{"formula": "Ru(C6H6)(tmm) adsorbed on Ru(0001) precovered with 3.1 tmm per nm²", "case": "1.59 nm² cell, tmm: trimethylenemethane", "xc": "RPBE//rev-vdW-DF2", "remark": "the same calculation in rev-vdW-DF2 missed its lab check on clean surfaces; it binds differently on the clean surface", "change in adsorption energy from the clean surface (positive if weaker) [eV]": 0.15}
{"formula": "Sn segregated to the Σ3 (112)[1-10] coherent twin STGB in body-centred cubic W", "case": "substitutional solute on the W site, 2.71 atoms nm⁻²", "xc": "PBEsol + spin-orbit coupling + Landauer transport", "remark": "the same calculation in r2SCAN missed its lab check on pure metals' clean boundaries; may not be converged", "specific resistance added to the clean boundary's [fΩ m²]": 0.57, "specific resistance [fΩ m²]": 1.76, "mean electron reflection probability [%]": 57.9, "Landauer conductance per area [×10¹⁵ S/m²]": 0.3290}
{"formula": "reaction RhCp(CO)2* → Rh(CO)2* + (Cp)* on Rh(100)", "xc": "rev-vdW-DF2", "Rh-C distance in the transition state (breaking bond) [Å]": 2.49, "magnitude of the transition state's imaginary frequency (rigid slab) [cm-1]": 49, "net Bader charge on the adsorbate in the transition state [e]": -0.50, "zero-point correction to the forward barrier [eV]": 0.01}
{"formula": "amorphous HfO2 surface with F at an areal density of 6.7 atoms/nm²", "case": "surface Hf atom (bonded to 4 O and 2 F, and to F of the adsorbate; 3.3 Å below the adsorbate-free surface's top heavy atom) beside intact adsorbed MoF6, coverage 0.84 × 10¹⁴ cm⁻²", "xc": "HSE06 ΔSCF on r²SCAN+rVV10 geometries", "remark": "its lab check passed, but had no case like this; one small patch, and a learned potential made the glass; the surface is metastable, as it has a lower form; a bond of the surface opens; less sure for a transition metal in a compound", "core-level Hf 4f7/2 binding-energy shift (relative to the substrate's own line) [eV]": 0.85}
{"formula": "amorphous indium-zinc oxide (1:5 In:Zn)", "case": "Zn atom (with a share of the trapped electrons; neighbours O at 1.95 and 1.95 Å; nearest metal In at 2.60 Å; 4.07 Å from the defect) at interstitial H (charge -1; as a hydroxyl; nearest metals Zn at 2.5 Å, Zn at 2.5 Å, Zn at 2.6 Å, Zn at 2.7 Å and In at 2.9 Å)", "xc": "r²SCAN", "remark": "such values missed their lab check; a learned potential made the glass; it may ionize in a larger cell; metals trap two of the electrons, and in HSE06 such forms are almost never as stable as charge +1; includes a lasting rearrangement of the glass", "quadrupole coupling C_Q of ⁶⁷Zn [MHz]": 38.4, "field-gradient asymmetry η": 0.48}
{"formula": "aluminium", "sg": "Fm-3m", "case": "random distribution of Br on the Al sublattice, 2.9 defects per 100 lattice sites", "xc": "GGA-PBEsol", "remark": "many defects may have changed form on relaxing", "density [g/cm³]": 2.84, "volume change from the perfect crystal with as many sites (uncertain by 0.5 points or more) [%]": 2.8}
{"formula": "tetragonal (P42/nmc) Hf0.5Zr0.5O2 with Eu on 18.8% of the cation sites and compensating vacancies on 4.69% of the O sites", "case": "stress-free, one quasi-random Hf13Zr13Eu6O61 cell", "xc": "HSE06 on r²SCAN+rVV10 geometries", "remark": "not checked against measurements; the polar phase is strongly distorted; a more distorted form of the stress-free polar phase is lower; the tetragonal cell is distorted, and is tetragonal only on average; nearer to cubic than to tetragonal; 4f levels left out", "highest filled level relative to the polar Pca21 phase's (aligned at the anions) [eV]": -0.01, "lowest empty level relative to the polar Pca21 phase's (aligned at the anions) [eV]": 0.24}
{"formula": "unfunctionalized AlN(10-10)", "case": "ordered monolayer of the sulfonic acid C6H6O3S (R-SO3H → RSO3* + H*, R = phenyl, H* on a surface anion), areal density 2.59 nm⁻², 2-molecule supercell", "xc": "rev-vdW-DF2", "remark": "this kind of calculation missed its lab check; such changes were mostly too negative", "change in work function on coating (the step in the vacuum level, with no band bending) [eV]": -0.96}
{"formula": "β-gallium sesquioxide", "sg": "C2/m", "case": "beryllium-for-gallium substitution complexed with a hydrogen interstitial defect, charge +1, spin 1/2, on the Ga site with 4 O at a mean 1.84 Å, about C1 symmetry, nucleus: Ga with 4 O at 1.82 to 1.87 Å, 3.36 Å from the atom with the most spin", "xc": "PBEsol on HSE06 geometries", "remark": "the isotropic part lacks core polarization", "isotropic ⁶⁹Ga hyperfine coupling a [MHz]": -28.3, "axial ⁶⁹Ga hyperfine coupling b (A∥ = a + 2b) [MHz]": 0.74}
{"formula": "bilayer of H-WSeTe (Se-W-Te from the bottom) midway between AbA BaB and AbA CbC stacking", "case": "stacking listed bottom to top, anions in uppercase", "xc": "optB86b-vdW", "remark": "not checked against measurements", "electrostatic potential step (vacuum above minus below) [mV]": 1250.1}
{"formula": "amorphous InGaZnO4 with 6.9 OH per nm²", "case": "band of the bend of OH bonded to Al and In (the higher in wavenumber of 2 such; one mode per cell) at the reacting site before the step O-AlCl2* + H2O → O-AlCl(OH)* + HCl (earlier: AlCl3 monomer binds at O-H and loses Cl as HCl), 1.2 nm² cell", "xc": "GGA-PBEsol", "remark": "not checked against measurements; one small patch, and a learned potential made the glass", "infrared intensity (per cell, field normal to the surface) [km/mol]": 6.0}
{"formula": "wurtzite gallium mononitride", "case": "aluminum-for-gallium substitution complexed with a lithium-for-gallium substitution, charge 0, spin 1, about C1 symmetry, nucleus: Al with 4 N at 1.84 to 1.92 Å, part of the defect, 3.86 Å from the atom with the most spin", "xc": "r²SCAN on HSE06 geometries", "quadrupole coupling eQVzz/h of ²⁷Al [MHz]": -5.02, "net spin on the atom (in its Voronoi cell) [electrons]": -0.001}
{"formula": "freestanding (100)-oriented film of rocksalt ZnO (Fm-3m, 8 cation layers thick)", "case": "(2×2) surface cell of 36 Å², 2 HF adsorbed per side", "xc": "r²SCAN+rVV10", "remark": "the same calculation in HSE06 missed its lab check; sensitive to the arrangement of H; the k-mesh can miss a band edge", "ionisation energy (from the bulk band edge, mean of both faces) [eV]": 4.29}
{"formula": "SiH4 adsorbed on (CH3)3CN-precovered Mo(321) with 3.0 (CH3)3CN per nm²", "case": "1.67 nm² surface supercell", "xc": "rev-vdW-DF2", "remark": "this method missed its lab check on clean surfaces; the layer rearranges into a higher form than its reference, and a lower one may exist; an adsorbed state may be short-lived; it may split as it lands; the layer has a lower arrangement that the search missed; the search may have missed a lower arrangement of the layer", "adsorption energy (negative if bound) [eV]": -1.04}
{"formula": "alpha-Al2O3", "sg": "R-3c", "case": "interstitial Si, charge +2, no free-carrier scattering, 1e20 defects/cm³, averaged over directions", "xc": "HSE06 (partly with r²SCAN force constants) + T-matrix and Boltzmann transport", "remark": "the same calculation in r2SCAN missed its lab check on dopants that give free carriers; the defect's scattering is probably a little low", "reduction of the lattice thermal conductivity at 300 K [%]": 35, "added thermal resistivity at 300 K [m K/kW]": 14}
{"formula": "Si0.5Ge0.5(100), with OH on each dimer's Si and H on its Ge, on alternate sides of the row", "case": "recoil ejection of GeH from the surface, kick along the outward normal to the group GeH as a whole, which has 2 Ge-Ge and 1 Ge-Si bonds to the surface and whose Ge lies 2.09 Å below the highest atom, 1.22 nm² cell at 0 K, one trajectory after a recoil of 8.068 eV", "xc": "r²SCAN molecular dynamics", "angle of its flight from the normal (as the Ge comes clear) [degrees]": 29, "kinetic energy of its lateral motion (as the Ge comes clear) [eV]": 0.24, "kinetic energy of the slab (as the Ge comes clear) [eV]": 0.88, "largest displacement in the slab (as the Ge comes clear) [Å]": 2.66}